Simulation summary

| crystal | space group | theory | ΔHf [eV per atom] |
|---|---|---|---|
| BeNi2Si | P4/mmm | r²SCAN+rVV10 | -0.45 |